DFT results

According to PBEsol+D3(BJ), CuGaCl4 [P2/m] has an electron effective mass of 0.65 electron masses.
According to LAK, CdZnSSe [P3m1] (+3.6% uniaxial strain along [0001]) has an electron effective mass of 0.17 electron masses.
At the DFT-LDA level, Y2TaNbO8 [C2] (remark: doubtful) shows an electron effective mass of 2.56 electron masses.
According to LDA+U, TiSi2O6 [C2] (+1.5% biaxial strain in the (001) plane) (remark: doubtful) has an electron effective mass of 3.42 electron masses.
At the GGA-PBE level, YScInN3 [P3m1] shows an electron effective mass of 0.48 electron masses.
According to GGA-PBEsol, ordered Mg0.4Zn0.6O [Imm2] (-1.5% uniaxial strain along [100]) has an electron effective mass of 0.24 electron masses.
According to GGA-PBE, HfSi5C6 [Pm] has an electron effective mass of 0.45 electron masses.
According to DFT-LDA, SnMgO2 [P21/m] has an electron effective mass of 0.64 electron masses.
At the DFT-LDA level, a nanosheet of MgSnS2 (+4% uniaxial strain along a shortest lattice vector, other dimensions held) shows an electron effective mass of 0.28 electron masses.
According to GGA-PBE, MgPb2Zn3Se6 [P31m] has an electron effective mass of 0.39 electron masses.
According to DFT-LDA, ZrPtS4 [P2/m] (-1.5% uniaxial strain along [010]) has an electron effective mass of 0.42 electron masses.
According to GGA-PBE, K2NaGaP2 [Ibam] (+1.5% uniaxial strain along [010]) has an electron effective mass of 0.17 electron masses.
According to GGA-PBE, Mg2Hg2S3Se [P3m1] (remark: doubtful: the gap is so narrow that the bands may be inverted) has an electron effective mass of 0.08 electron masses.
At the GGA-PBE level, CuH2AsO4 [Pna21] (-1.5% uniaxial strain along [010]) (remark: doubtful: the gap is so narrow that the bands may be inverted) shows an electron effective mass of 0.52 electron masses.
According to r²SCAN, Ga5PAs4 [R3m] (+1.5% biaxial strain in the (0001) plane) has an electron effective mass of 0.06 electron masses.
At the TPSS level, LuScSi2O7 [C2] (at 8 GPa) (remark: doubtful) shows an electron effective mass of 2.11 electron masses.
According to r²SCAN, Pb4SSeTe2 [Pmm2] (-1.6% biaxial strain in the (010) plane) (remark: doubtful) has an electron effective mass of 0.17 electron masses.
According to GGA-PBE, KAuSeO6 [P312] (remark: doubtful) has an electron effective mass of 2.93 electron masses.
According to GGA-PBEsol, YSc5GaN7 [Cm] (+2.4% biaxial strain in the (001) plane, other dimensions held) (remark: doubtful: the gap is so narrow that the bands may be inverted) has an electron effective mass of 0.27 electron masses.
At the PBE+D3(BJ) level, In3GaSe4 [P3m1] (-1% biaxial strain in the (0001) plane) shows an electron effective mass of 0.09 electron masses.
According to r²SCAN, CdSnPSb [R3m] (remark: doubtful: the gap is so narrow that the bands may be inverted) has an electron effective mass of 0.04 electron masses.
At the DFT-LDA level, GeBi2Sb2Te7 [P3m1] (remark: doubtful: the gap is so narrow that the bands may be inverted) shows an electron effective mass of 0.11 electron masses.
At the r²SCAN level, cubic RbPbBr3 [Pm-3m] shows an electron effective mass of 0.22 electron masses.
At the SCAN level, AlInO3 [R3c] shows an electron effective mass of 0.31 electron masses.
According to GGA-PBE, rorisite (CaFCl) [P4/nmm] (+1.2% biaxial strain in the (100) plane) has an electron effective mass of 0.73 electron masses.
According to DFT-LDA, In2BrI [Cm] (+1% biaxial strain in the (001) plane) has an electron effective mass of 0.18 electron masses.
According to r²SCAN, Y2Sc3Al2InN8 [Pmm2] (+3.6% shear strain between [100] and [010]) has an electron effective mass of 0.35 electron masses.
According to GGA-PBEsol, ordered Ga0.8Al0.2N [I-4m2] (-0.75% biaxial strain in the (100) plane) has an electron effective mass of 0.19 electron masses.
According to optB88-vdW, ordered Ge0.25Si0.75O2 [C2] (-1.5% uniaxial strain along [010]) has an electron effective mass of 0.57 electron masses.
At the r²SCAN level, LuAlSi2O7 [C2/c] (on the lattice of LuScSi2O7) shows an electron effective mass of 0.43 electron masses.
According to GGA-PBEsol, wolframite-type NiWO4 (-3.6% uniaxial strain along [001]) has an electron effective mass of 1.04 electron masses.
According to PW91, a nanosheet of PbBi2Se4 (+2% uniaxial strain in its plane, at right angles to a shortest lattice vector) has an electron effective mass of 0.11 electron masses.